{"compound": "orthorhombic Nb3Mo3NiAl", "space_group": "Pmm2, no. 25", "method": "PET-OMat-S (machine-learned potential)", "remark": "without LO-TO splitting", "top zone-centre optical mode [cm^-1]": 337}
{"compound": "In2Ag4Cl5Br", "space_group": "P3m1", "system": "+2% biaxial strain in the (10-10) plane, other dimensions held", "method": "SevenNet-0 (machine-learned potential)", "elastic strain energy [meV/atom]": 3.422, "⟨σ∥⟩ (tension positive) [GPa]": 0.778}
{"compound": "orthorhombic CdSnS2", "space_group": "Pmm2, no. 25", "system": "lattice parameters set to PbSnS2 values", "method": "DFT (PBEsol)", "lowest optical-branch frequency at the BZ center (negative for an imaginary mode) [cm^-1]": -72.79}
{"compound": "orthorhombic HfZr2GeO8", "space_group": "C222, no. 21", "method": "DFT (PBEsol)", "cell volume per atom [Å³ per atom]": 13.2}